Simulation summary

Within r2SCAN on r2SCAN+rVV10 geometries, a surface Hf atom (bonded to 5 O and 2 F, and to O of the adsorbate; 1.3 Å below the adsorbate-free surface's top heavy atom) beside intact adsorbed H2O2 on fluorinated (001) surface of monoclinic HfO2 with a bridging F coverage of 7.6 nm⁻² (coverage 0.95 per nm²) (remark: one of several forms of this termination; the surface is metastable, as it has a lower form) is found to have a ground-state partial charge on Hf from Bader analysis of 2.70 e and a Bader atomic charge q(Hf) in the core-hole final state, hole charge counted of 2.86 e.